the reaction Si2Cl6* → 2 SiCl3* on Ni-terminated δ-Ni2Si(100) (axes b < a < c) precovered with 22.9 Ni per nm², 1.05 nm² cell; harmonic transition-state theory on rev-vdW-DF2 (remark: this method missed its lab check on clean surfaces' barriers; the path may rise further; only an estimate, as no saddle converged; may be too fast, as any rise to the separated fragments isn't counted; further bonds break past the saddle); log10(kf/s⁻¹) at 200 °C: 10.0; log10(kf/s⁻¹) at 300 °C: 10.4; log10(kf/s⁻¹) at 400 °C: 10.7; log10 of the reaction probability per incident gas molecule at 300 °C: 0.0
NH3* + O* → NH2* + OH* step on Sc/Si-terminated ScSi(010) in the c < a < b axis setting; harmonic transition-state theory on optB88-vdW//rev-vdW-DF2 (remark: the same calculation in rev-vdW-DF2 missed its lab check on barriers; a lower minimum lies just before the saddle); log10 of the forward rate coefficient in s⁻¹ per surface site at 200 °C, for unit coverages of the reactants: 8.9; log10 of the forward rate coefficient in s⁻¹ per surface site at 300 °C, for unit coverages of the reactants: 9.4; log10 of the forward rate coefficient in s⁻¹ per surface site at 400 °C, for unit coverages of the reactants: 9.7
the reaction CH3CCH* → CH2CCH* + H* on Al-terminated NiAl(100); harmonic transition-state theory on rev-vdW-DF2 (remark: this method missed its lab check on barriers); log10(kf/s⁻¹) at 200 °C: 2.2; log10(kf/s⁻¹) at 300 °C: 4.0; log10(kf/s⁻¹) at 400 °C: 5.3; log10 of the reverse rate constant in s⁻¹ at 300 °C, per site at unit coverages: 1.1; log10 of the reaction probability per incident gas molecule at 300 °C: 0.0
the reaction CH3CH(CH3)OH* → CH3CH(CH3)O* + H* on Mo(110) precovered with 5.3 Br per nm², 1.12 nm² cell; harmonic transition-state theory on r2SCAN+rVV10//rev-vdW-DF2 (remark: the same calculation in rev-vdW-DF2 missed its lab check on clean surfaces' barriers; the layer rearranges into a higher form than its reference, and a lower one may exist; may be too fast, as any rise to the separated fragments isn't counted); log10(kf/s⁻¹) at 200 °C: 9.9; log10(kf/s⁻¹) at 300 °C: 10.5; log10(kf/s⁻¹) at 400 °C: 11.0
reaction Ir(EtCp)(CO)2* → Ir(EtCp)(CO)* + CO* on Ir(111) precovered with 7.4 O per nm², 1.61 nm² cell; harmonic transition-state theory on rev-vdW-DF2 (remark: this method missed its lab check on clean surfaces' barriers; the saddle has no imaginary mode on a rigid slab; may be too fast, as any rise to the separated fragments isn't counted); log10(kf/s⁻¹) at 200 °C: 7.3; log10(kf/s⁻¹) at 300 °C: 8.2; log10(kf/s⁻¹) at 400 °C: 8.9; common logarithm of the reaction probability per surface collision from the gas phase at 300 °C, layer blocking not included: 0.0
cleavage of Si2Cl6* into SiCl2SiCl3* and Cl* on CoSi(100) with Co/Si termination and 1.9 preadsorbed Cp per nm², 1.56 nm² cell; harmonic transition-state theory on r2SCAN+rVV10//rev-vdW-DF2 (remark: the same calculation in rev-vdW-DF2 missed its lab check on clean surfaces' barriers; the slab's lower magnetic state isn't used; may be too fast, as any rise to the separated fragments isn't counted); log10(kf/s⁻¹) at 200 °C: 11.1; log10(kf/s⁻¹) at 300 °C: 11.4; log10(kf/s⁻¹) at 400 °C: 11.6; common logarithm of the reaction probability per surface collision from the gas phase at 300 °C, layer blocking not included: 0.0
the reaction C6H6* → cyclo[CCHCHCHCHCH]* + H* on Rh(100); harmonic transition-state theory on optB88-vdW//rev-vdW-DF2 (remark: the same calculation in rev-vdW-DF2 missed its lab check on barriers); log10(kf/s⁻¹) at 200 °C: -1.0; log10(kf/s⁻¹) at 300 °C: 1.4; log10(kf/s⁻¹) at 400 °C: 3.2; log10 of the reverse rate constant in s⁻¹ at 300 °C, per site at unit coverages: 8.6; log10 of the reaction probability per incident gas molecule at 300 °C: 0.0
*Ti(CH3)Cl3 + *SiI3 → *Ti(CH3)Cl2 + *SiClI3 on the mixed Si/Ti-terminated Ti5Si3(0001) surface; harmonic transition-state theory on optB88-vdW//rev-vdW-DF2 (remark: the same calculation in rev-vdW-DF2 missed its lab check on barriers; the program warned about an electronic state; only an estimate, as no saddle converged); log10 of the forward rate coefficient in s⁻¹ per surface site at 200 °C, for unit coverages of the reactants: -4.2; log10 of the forward rate coefficient in s⁻¹ per surface site at 300 °C, for unit coverages of the reactants: -1.2; log10 of the forward rate coefficient in s⁻¹ per surface site at 400 °C, for unit coverages of the reactants: 0.9